Calculated properties

crystal; symmetry; system; method; remark; result
L12 Fe₃Ni; -; (111) facet, 6.0 Å thick layer; GGA-PBEsol; -; magnetic moment per atom 2.12 μB per atom
HfTaSi; I4/mmm; -; TASK; -; calculated band gap 0.00 eV
L21 MnFe₂Si; -; silicon-site palladium (PdSi), 1 of 8 replaced; PET-OMat-S (machine-learned potential); -; substitution energy E_sub 3.20 eV
Al₂Si₂O₇; C2/m; (010) facet, 8.1 Å thick layer; vdW-DF3-opt2; doubtful: it includes the strain energy of another functional's geometry; E_surf 1.43 J/m^2
Ti3Ru3Ni2Al2; Amm2; (010) surface, 4.1 Å film; r²SCAN; -; DOS within ~0.2 eV of EF 0.653 states/eV per atom
LaScNi₄; F4̄3m; neutral lanthanum vacancy (VLa), 24-atom cell, μi = μi(pure element); r2SCAN+rVV10; -; formation energy 0.74 eV
AuAgF₅; C2/c; silver-site zinc (ZnAg), 1 of 4 replaced; r2SCAN+D3(BJ); -; "total spin moment per cell 1 Bohr magnetons; largest local spin magnetic moment μ_spin 0.524 Bohr magnetons"
CeIrAlH₂; P6₃/mmc; neutral hydrogen vacancy (VH), supercell of 30 atoms; GGA-PBEsol; doubtful; total spin moment per cell 2.324 Bohr magnetons
IrIn₂O₆; Pnnm; (001) facet, 8.7 Å thick layer; HSE06; doubtful: it includes the strain energy of another functional's geometry; E_surf 1.42 J/m^2
Ba₂HfMoO₆; Fm3̄m; barium-site potassium (KBa), 1 of 8 replaced; PBEsol+DMFT; -; "largest long-lived d-shell local moment in the paramagnetic state 1.360 Bohr magnetons; largest instantaneous d-shell moment m_inst 1.954 Bohr magnetons"
Li₂PdBr₆; P3̄1m; ultrathin sheet, 4 layers thick; HSEsol; -; CBM depth below vacuum 5.73 eV
TaNb₂WS₈; Pmm2; sulfur-site antimony (SbS) (next to 1 Nb and 2 Ta), 1 of 16 replaced; r2SCAN+SOC; -; DOS within ~0.4 eV of EF 0.488 states/eV per atom